Simulation summary

According to r2SCAN+rVV10, perovskite PbTiO3:Zr (4 Zr_Ti per 8 f.u.) (one quasi-random cell, stress-free, space group Cc, pseudocubic axes a ≤ b ≤ c) (remark: not checked against measurements; the cell is polar, so this may be a frozen ferroelectric's response; includes local shifts around the defects) has an ionic polarization from formal charges of 46.6 μC/cm².
At the r2SCAN+rVV10 level, hexagonal WS2 in P63/mmc (2H polytype, in shear on (0001) along [2-1-10], other stresses relaxed) shows a strain energy (at 8.8% shear strain) of 4.8 meV/atom and a strain energy (at 10.5% shear strain) of 6.0 meV/atom.
According to DD-PBE0 on HSE06 geometries, H in an interstitial position adjacent to substitutional vanadium on the Si site in 4H-SiC (4H polytype, charge +1, spin 1/2, on the quasi-cubic site of Si, about C1 symmetry, nucleus: C with 4 Si at 1.85 to 1.89 Å, 3.95 Å from the atom with the most spin) has an isotropic ¹³C hyperfine coupling a of 9.21 MHz, an axial ¹³C hyperfine coupling b (A∥ = a + 2b) of 1.27 MHz and a net spin on the atom (in its Voronoi cell) of 0.010 electrons.
At the rev-vdW-DF2 level, a 2-atom Co cluster on α-cristobalite SiO2(101) with 4.9 Cl per nm² (unreacted with the surface) (remark: the same calculation in r2SCAN+rVV10 missed its lab check; rests on an intact structure that is metastable against reacting with the surface; the flat form may be barely stable, or a saddle) shows an energy of the heaped or upright form less the flat-lying form of -0.02 eV.
At the r²SCAN level, substitutional As on the Zr site (As_Zr) in monoclinic ZrO2 in P21/c (net spin 1 μB at charge 0 and 0 μB at charge -1) (remark: one charge is never the lowest (negative U); such barriers missed their lab check, and real ones can be far lower) shows a classical capture barrier from the configuration-coordinate curves (electron capture at charge 0) of 0.75 eV and a Marcus capture barrier (electron capture at charge 0) of 1.05 eV.
At the r2SCAN+rVV10 level, monoclinic (P21/c) ZrO2 with Pr on 6.25% of the cation sites and compensating vacancies on 1.56% of the O sites (stress-free, one quasi-random Zr30Pr2O63 cell) shows a mean Bader charge of O of -1.34 e.
According to RPBE//rev-vdW-DF2, the Langmuir–Hinshelwood step MoCl4* + Al* → MoCl3* + AlCl* on the (110) surface of Mo precovered with 14.3 Al per nm² (1.12 nm² cell) (remark: it may split as it lands; the barrier may be too low, as DFT didn't follow the whole path) has an activation barrier from the separately adsorbed reactants of 0.50 eV.
At the r2SCAN+rVV10//rev-vdW-DF2 level, HCOOH adsorbed on Ir(211) precovered with 1.6 (Cp) per nm² (1.82 nm² cell) (remark: the same calculation in rev-vdW-DF2 missed its lab check on clean surfaces) shows an adsorption energy (negative if bound) of -1.29 eV.
At the ωB97M-V/C-PCM//B3LYP-D4 level, OH⁻-induced Si–H bond rupture in Si(SiH3)3-H (a molecular model of silicon) in aqueous media (no further explicit waters, etchant at 1 mol/L, associative path) (remark: this method missed its lab check; with so few waters the separated reactants lie too high, so the etchant seems too reactive) shows a Gibbs energy of the reactant complex relative to the separated reactants (25 °C) of 20.4 kJ/mol, a Gibbs energy of the intermediate relative to the separated reactants (adduct, 25 °C) of -50.8 kJ/mol, a Gibbs energy of the second transition state relative to the separated reactants (Si-H breaks and H transfer, 25 °C) of -6.4 kJ/mol and a Gibbs energy of the product complex relative to the separated reactants (25 °C) of -93.1 kJ/mol.
At the HSE06 level, F-doped amorphous Ga-Zn-O (one F_O, Ga:Zn = 1:1) (at an O site originally bonded to Ga at 1.85 Å, Ga at 1.86 Å, Ga at 1.87 Å) (remark: a learned potential made the glass; not checked against measurements; one site in one model; the ion has left its site, so it's more like an interstitial near a neutral vacancy; includes a lasting rearrangement of the glass) shows a transition level below conduction band (+1/-1) of -0.21 eV.
According to r²SCAN, a Si–S defect pair (Si_Al–S_N) in AlN (charge 0) (remark: such values missed their lab check) has an initial-state N 1s binding-energy shift from the perfect crystal (mean over 2 atoms 2.1 Å from the defect's centre, the lower in value of 2 sorts there) of 0.08 eV, an initial-state N 1s binding-energy shift from the perfect crystal (one atom 2.1 Å from the defect's centre, the higher in value of 2 sorts there) of 0.45 eV, an initial-state N 1s binding-energy shift from the perfect crystal (one atom 3.0 Å from the defect's centre) of -0.07 eV, an initial-state N 1s binding-energy shift from the perfect crystal (one atom 4.2 Å from the defect's centre, the lower in value of 2 sorts there) of -0.61 eV and an initial-state N 1s binding-energy shift from the perfect crystal (mean over 2 atoms 4.2 Å from the defect's centre, the higher in value of 2 sorts there) of -0.24 eV.
At the ωB97X-D3(BJ) level, gaseous YCl2(OSiMe3) (name: dichloro(trimethylsiloxo)yttrium) shows a Y-Cl distance (center to ligand) of 2.462 Å, a Y-O distance of 1.995 Å, a Cl-Y-Cl angle of 124 degrees and a Cl-Y-O angle of 118 degrees.
At the HISS level, a Zn–Li defect pair (Zn_Ga–Li_Ga) in GaN (net spin 2 μB at charge +1 and 1 μB at charge 0) (remark: this method missed its lab check) shows a transition level above valence band (+1/0) of 0.94 eV and a transition level below conduction band (+1/0) of 3.12 eV.
At the HSE06 level, K on Zn's site in Zn2SnO4 in P4122 (on the 4c site with 4 O neighbours at a mean 1.99 Å) (remark: a lower state may be missing; a charge may not be stable; not checked against measurements) shows an emission width at 300 K (electron capture at charge 0) of 0.59 eV.
At the r²SCAN level, an In atom (bonded to 6 O; 3.50 Å from the defect) at an O vacancy (charge 0; the missing O was bonded to 1 In and 2 Ga; nearest metals In at 1.4 Å, Ga at 1.8 Å, Ga at 2.3 Å, In at 3.5 Å and In at 3.5 Å) in amorphous In-Ga-Zn oxide (In:Ga:Zn = 3:1:1) (remark: not checked against measurements; a learned potential made the glass; it may ionize in a larger cell; with the core hole its sign may differ) shows an initial-state In 1s binding-energy shift (relative to its element's mean in the defect-free film) of -0.15 eV and an initial-state In 1s binding-energy shift (relative to the same atom without the defect) of -0.11 eV.
According to PBEsol ΔSCF on r2SCAN+rVV10 geometries, an N atom (in C8H24N4Ta; bonded to 2 C and Ta, and to Hf of the surface; one of 2 alike) of the adsorbed product of the step O-H* + Ta(NMe2)5 → O-Ta(NMe2)4* + HNMe2 on hydroxylated monoclinic HfO2(001), with 7.6 bridging OH per nm² (coverage 0.95 per nm²) (remark: its lab check passed, but had no case like this; the product may have lower forms) has a core-level N 1s binding energy (from the vacuum level of the adsorbate-free surface, calibrated to one measured line) of 402.99 eV.
At the level of a mean-field microkinetic model on rev-vdW-DF2 (worse than guessing on published processes), MoSi2 thermal ALD using Mo(PF3)6 first, Si2Cl6 second and H2 third, on the Mo/Si-terminated tetragonal MoSi2(110) substrate (doses: 10 Pa for 2 s then 100 Pa for 10 s then 100 Pa for 10 s, with 5 s purges) (remark: this model missed its lab check; some by-products' volatility is assumed; no growth of MoSi2; that may be false, as this functional puts deposition too far uphill) shows a net Mo growth per cycle (400 °C) of 0.00 atoms/nm² and a net Si growth per cycle (400 °C) of 0.00 atoms/nm².
At the HSE06 on HSE06+D3(BJ) geometries level, an O atom (bonded to 3 Hf at 2.02 to 2.07 Å; 5.0 Å from the defect's centre; 4.8 Å into the amorphous HfO2 from the other interface) at an O vacancy (charge 0; 4.2 Å into the amorphous HfO2 from the interface) in a stack of amorphous HfO2 on single-layer WS2 (remark: one small model of the interface) shows an intrinsic-atomic-orbital (IAO) charge of O (ground state) of -0.74 e.
At the r2SCAN+rVV10 level, TiO2 in the rutile structure with Ti partially replaced by B and Ta (1 and 1, respectively, in 16 formula units) (lowest arrangement found, stress-free, space group P1) (remark: not checked against measurements; the rutile cell can't hold a distortion that may lower it) shows an effective coordination number of Ta of 5.7, a largest displacement of Ta from its ideal site of 0.14 Å, a mean bond length of B of 1.387 Å, a shortest bond of B of 1.377 Å, an effective coordination number of B of 3 and a largest displacement of B from its ideal site of 1.15 Å.
At the r²SCAN level, Na substituting for Zn at a c-type threading screw dislocation (TSD) in hexagonal ZnO in P63mc (Burgers vector [0001], line along [0001], lowest core structure found, one defect per 10.4 Å of line) (remark: not checked against measurements) shows a transition level above the bulk valence band (0/-1, at the core) of 0.46 eV.
At the LAK on r2SCAN geometries level, a Zn atom (bonded to 4 O; 2.57 Å from the defect) at interstitial H (charge +1; as a hydroxyl; nearest metals Zn at 2.4 Å, Zn at 2.4 Å, Zn at 2.5 Å, Zn at 2.6 Å and In at 2.6 Å) in indium zinc oxide (amorphous, 1 In per 2 Zn) (remark: such values missed their lab check; a learned potential made the glass) shows a quadrupole coupling C_Q of ⁶⁷Zn of 30.5 MHz.
According to r²SCAN, a Ga atom (with a share of the trapped electrons; neighbours O at 1.85, 1.93 and 2.02 Å; nearest metal Ga at 2.47 Å; 1.75 Å from the defect) at an O vacancy holding one H (charge -1; as H on metal; the missing O was bonded to 2 Ga; nearest metals Ga at 1.4 Å, Ga at 1.7 Å, Ga at 2.6 Å, In at 2.9 Å and In at 3.5 Å) in amorphous In-Ga oxide (In:Ga = 1:2) (remark: not checked against measurements; a learned potential made the glass; metals trap two of the electrons, and in HSE06 such forms are almost never as stable as charge +1; without the cell's charged background, about 0.2 eV higher per unit of positive charge; with the core hole its sign may differ) has an initial-state Ga 1s binding-energy shift (relative to its element's mean in the defect-free film) of -0.04 eV and an initial-state Ga 1s binding-energy shift (relative to the same atom without the defect) of -0.18 eV.
According to rev-vdW-DF2, an ordered monolayer of the thiol C11H22S (R-SH → RS* + ½ H2, R = undec-10-enyl) on bare Ta(110) (4.35 molecules per nm², 1 per cell) (remark: this kind of calculation missed its lab check) has a monolayer thickness (from the uncoated surface's top atom to the molecules', not counting H) of 13.4 Å.
According to PBEsol, anatase TiO2 with 1 In for Ti and 1 Ta for Ti in 16 formula units (lowest arrangement found, stress-free, space group Pm, the ideal anatase cell's axes a ≤ b) (remark: the same calculation in PBEsol on the r2SCAN+rVV10 structure missed its lab check) has an optical permittivity along a of 6.52, an optical permittivity along b of 6.48 and an optical permittivity along c of 5.95.
At the rev-vdW-DF2 level, the surface reaction PH3_ads → PH2_ads + H_ads on RuAl(110), Al/Ru termination (remark: the saddle is mainly another motion than the bond's breaking) shows a P-H distance in the transition state (breaking bond) of 1.44 Å, a magnitude of the transition state's imaginary frequency (rigid slab) of 77 cm-1, a net Bader charge on the adsorbate in the transition state of 0.06 e and a zero-point correction to the forward barrier of -0.02 eV.
At the PBEsol ΔSCF on r2SCAN+rVV10 geometries level, a C atom (in C8H13Pt; bonded to 3 H and C) of the adsorbed product of the step Pt(MeCp)Me3 → Pt(MeCp)Me2* + Me* on adsorbate-free Cu(111) (coverage 1.14 per nm²) (remark: its lab check passed, but had no case like this; the product may have lower forms; the hole is probably overscreened in this small cell; a charge-transfer final state, so the main line may lie higher) shows a core-level C 1s binding energy (from the Fermi level, calibrated to one measured line) of 285.50 eV.
At the rev-vdW-DF2 level, a stack of MoSe2, MoSe2 and WSe2 (bottom to top) in AbA CaC BcB stacking (sites lettered from the bottom, anions in capitals, strained to a common lattice) (remark: not checked against measurements; sensitive to the choice of valence shells) shows an interlayer binding energy (per interface) of 22.59 meV/Å².
According to r2SCAN molecular dynamics, the recoil ejection of H from the surface of (100) silicon substrate, originally bare with buckled dimers in a p(2×2) pattern, that has taken up 5.1 × 10¹⁴ HCl/cm² (kick along the outward normal to the H atom, which has 1 H-Si bond to the surface and lies 0.81 Å below the highest atom, 1.18 nm² cell at 0 K) (remark: this method missed its lab check on differences between elements' cohesive energies; from the kinematics of one elastic head-on hit from behind, so not a sputtering threshold) has a minimum He ion energy to give the threshold recoil of 5.95 eV, a minimum Ne ion energy to give the threshold recoil of 21.1 eV, a minimum Ar ion energy to give the threshold recoil of 39.9 eV, a minimum Kr ion energy to give the threshold recoil of 81.5 eV, a minimum Xe ion energy to give the threshold recoil of 127 eV and a minimum electron energy to give the threshold recoil of 1.76 keV.
According to r2SCAN on PBEsol geometries, Nb randomly substituted for Al in tetragonal CuAl2 in I4/mcm (2.9 per 100 lattice sites, or 4% of the Al sites) (remark: many defects may have changed form on relaxing) has a density of states at the Fermi level of 0.32 states/(eV atom).
According to r2SCAN+rVV10, a single F atom interacting with a perfect free-standing monolayer of 1H-WSe2 (at the transition state for passing through) has a distance from the sheet's mid-plane of 1.56 Å, a Bader charge of F of -0.77 e, a magnetic moment in the PAW sphere of F of 0.08 μB, a shortest distance from the guest F to the sheet's Se of 2.27 Å, a shortest distance from the guest F to the sheet's W of 2.46 Å and a largest displacement of an atom of the sheet of 0.38 Å.
According to harmonic transition-state theory on RPBE//rev-vdW-DF2, the reaction Zr(CH3O)(MeCp)2(CH3)* → Zr(CH3O)(MeCp)2* + CH3* on Si-terminated ZrSi2(021) (axes c < a < b) (remark: only an estimate, as no saddle converged) has a log10 of the forward rate constant in s⁻¹ (200 °C) of 13.0, a log10 of the forward rate constant in s⁻¹ (300 °C) of 13.1, a log10 of the forward rate constant in s⁻¹ (400 °C) of 13.1, a log10 of the backward rate constant in s⁻¹ (300 °C, per site at unit coverages) of 9.3 and a log10 of the reaction probability per collision from the gas (300 °C) of -7.5.
At the PBEsol on r2SCAN geometries level, Ir diffusing by the vacancy mechanism in orthorhombic MoN in Pnma (on Mo's site, paired with a vacancy of Mo, axes b < c < a) (remark: not checked against measurements; the perfect host can distort, which makes this less sure; activation energies built on it missed their lab check) shows a migration barrier (along [010]) of 3.23 eV, a upper bound on the migration barrier (in all three dimensions) of 3.28 eV and a top of the highest hop in which the guest moves (above the lowest guest-vacancy pair) of 2.09 eV.